DFT-r2SCAN run on CNSb2Zr4 in P-3m1, No. 164 finished: R at λ = 450 nm = 48 %, R at λ = 550 nm = 48 %, R at λ = 633 nm = 54 %, R at λ = 650 nm = 55 %
DFT-r2SCAN run on Cu4Zn8Zr in I4/mmm, No. 139 finished: R at λ = 450 nm = 50 %, R at λ = 550 nm = 55 %, R at λ = 633 nm = 65 %, R at λ = 650 nm = 67 %
DFT-r2SCAN run on Mg2HfIn3 in Cmmm finished: R at λ = 450 nm = 63 %, R at λ = 550 nm = 61 %, R at λ = 633 nm = 63 %, R at λ = 650 nm = 63 %
DFT-r2SCAN run on HfTi2C3 in P-3m1 finished: R at λ = 450 nm = 42 %, R at λ = 550 nm = 44 %, R at λ = 633 nm = 46 %, R at λ = 650 nm = 46 %
DFT-r2SCAN run on PPd3Sr in Cm, No. 8 finished: R at λ = 450 nm = 47 %, R at λ = 550 nm = 46 %, R at λ = 633 nm = 47 %, R at λ = 650 nm = 47 %
DFT-r2SCAN run on As2NiPdSr in P4/nmm, No. 129 finished: R at λ = 450 nm = 31 %, R at λ = 550 nm = 45 %, R at λ = 633 nm = 54 %, R at λ = 650 nm = 56 %
DFT-r2SCAN run on Mg2Ni3In2 in R-3m finished: R at λ = 450 nm = 38 %, R at λ = 550 nm = 45 %, R at λ = 633 nm = 60 %, R at λ = 650 nm = 62 %
DFT-r2SCAN run on Fe3W in Immm, No. 71 finished: R at λ = 450 nm = 55 %, R at λ = 550 nm = 57 %, R at λ = 633 nm = 57 %, R at λ = 650 nm = 58 %